DFT results

ordered Hg0.5Zn0.5S in Pna2_1, -1% biaxial strain in the (001) plane by HSE => theoretical bandgap 1.71 eV
SrCO3 in R3m, +0.75% uniaxial strain along [0001] by GGA-PBEsol => lowest zone-centre optic mode frequency (negative when imaginary) 115.1 cm⁻¹
ordered Ga0.5Al0.5P0.75Sb0.25 in R3m, +6.75% shear strain between [0001] and [1-100] by evGW@r2SCAN => theoretical minimum direct band gap 1.335 eV
LiIrO2 in R-3m by r²SCAN => cell volume per atom 9.8 Å^3/atom